Simulation summary

At the PET-OMAD-S (machine-learned potential) level, YAuCuSi₂ (space group No. 119) shows a bulk modulus K of 121 GPa.
At the PBEsol level, Ca₂SnSeS₂ (space group No. 5) shows a bulk modulus K of 58 GPa.
According to PET-OMat-S (machine-learned potential), InAl₃BAs₅ (space group No. 160) has a bulk modulus K of 67 GPa.
According to PBEsol, Fe₃GaSb₂ (space group No. 191) has a bulk modulus K of 130 GPa.
According to PBEsol, Cd2MgS2Te (space group I-4m2) has a bulk modulus K of 52 GPa.
At the MACE-MPA-0 (machine-learned potential) level, PdAgC2 (space group R-3m) (remark: doubtful: it relaxed to a cell whose proportions differ from the given one's by over 8%) shows a bulk modulus K of 95 GPa.
At the PET-MAD-S 1.6 (machine-learned potential) level, CaZn₄ (space group No. 139) (remark: doubtful: it relaxed to a cell whose proportions differ from the given one's by over 8%) shows a bulk modulus K of 56 GPa.
At the PET-OMat-S+D3(BJ) (machine-learned potential) level, ordered CaAuAs₀.₂₅P₀.₇₅ (space group No. 44) shows a bulk modulus K of 77 GPa.
At the rVV10 level, GeAlSbSe (space group P3m1) shows a bulk modulus K of 30 GPa.
At the PET-MAD-S 1.6 (machine-learned potential) level, In₃BP₄ (space group No. 25) shows a bulk modulus K of 77 GPa.
At the PET-OMAD-S (machine-learned potential) level, ordered In₀.₆Al₀.₄P₀.₄Sb₀.₆ (space group No. 160) shows a bulk modulus K of 52 GPa.
At the EAM (force field) level, TaCu₅ (space group No. 189) shows a bulk modulus K of 134 GPa.